Simulation summary

At the DFT (PBE) level, I substituting for S (site 2 of 4) in CdS [P63mc] (1 in 24) shows a unit cell dimension a of 4.224 Å, a unit cell dimension c of 27.61 Å, an average distance from the dopant site to its 4 nearest neighbors of 3.027 Å and a volumetric strain based on volume per atom of 2.463 %.
According to r2SCAN+D3(BJ), an aluminum dopant on a tellurium site (Al_Te) (3-fold site) in orthorhombic Te6O11Br2 [Cmcm, No. 63] (substituted fraction x = 1/12) has a unit cell dimension a of 11.61 Å, a unit-cell parameter b of 6.934 Å, a unit cell dimension c of 15.67 Å, an average distance from the dopant site to its 3 nearest neighbors of 1.777 Å and a volumetric strain based on volume per atom of -0.757 %.
According to DFT (PBE), the (010) surface of PtPdCu2 [C2/m] (6.8 Å film) has a DOS within ~0.2 eV of EF of 0.659 states/eV per atom.
At the WC level, a tetragonal CoNiAl2(110) slab [P4/mmm, No. 123] (t_film = 8.0 Å) shows a DOS within ~0.2 eV of EF of 0.608 states/eV per atom.
According to DFT-LDA, a sheet of BN [Fmm2] (5 layers) has a directional harmonic mean hole mass ⟨1/mh*⟩⁻¹ of 0.907 mₑ.
According to DFT (PBE), an orthorhombic In2AlP2As(100) slab [Imm2, No. 44] (t_film = 4.2 Å) has a surface energy per unit area of 0.5 J/m2.
At the PBEsol+D3 level, luzonite-type In0.25Ga0.75P shows a V/N of 21 Å³/atom.
According to PBE0@PBE, a sheet of Hf2SnS3Se3 [Cm] (1 layer) has an IP of 6.7 eV.
According to DFT (PBE), monoclinic ordered Hf0.5Ti0.5O2 [P2_1/m, No. 11] has a calculated lowest direct bandgap of 3.392 eV.
At the DFT (PBE) level, a tetragonal CaFeCoP2(100) slab [I-4m2, No. 119] (t_film = 7.6 Å) (remark: doubtful) shows a surface energy per unit area of 1.5 J/m2.
According to PBE+D3(BJ), a neutral selenium vacancy (V_Se) in a sheet of ordered GaTe0.5Se0.5 (36-atom supercell) has a calculated largest Eg near the Fermi energy of 0.492 eV and a calculated HOMO-LUMO energy gap ΔEHL of 0.492 eV.
At the DFT (PBE) level, the (11-20) surface of SnSi2Ge3 [P3m1] (8.2 Å film, hydrogen-capped) shows a nucleus-to-nucleus film thickness excluding hydrogen atoms of 6.530 Å and a closest contact distance among atoms other than hydrogen of 2.412 Å.
At the PET-OMat-S+D3(BJ) (machine-learned potential) level, monoclinic ordered W0.5Mo0.5Te2 [C2/m, No. 12] shows a polycrystalline shear modulus in the Voigt-Reuss-Hill approximation of 35.93 GPa, a Young's modulus (Voigt–Reuss–Hill average) of 87.69 GPa and a Poisson's ratio (Hill) of 0.220.
According to Stillinger-Weber (force field), a sheet of ordered Mo0.25W0.75S2 (remark: doubtful: the cell and its end members may not have kept one structure) has an alloy formation energy referenced to the corresponding MoS2 and WS2 sheets of 0.053 meV per atom.
According to DFT (PBEsol), Ir2SbAsS2 [P21] has a unit cell dimension a of 5.908 Å, a unit-cell parameter b of 5.908 Å, a unit cell dimension c of 5.916 Å, a density of 10.38 g/cc, an average nearest-neighbor distance of 2.396 Å and a β (conventional cell) of 91.40 deg.
According to DFT (PBEsol), a rhombohedral Ga2Se3(10-11) slab [R-3c, No. 167] (t_film = 8.0 Å) has an IP of 5.8 eV.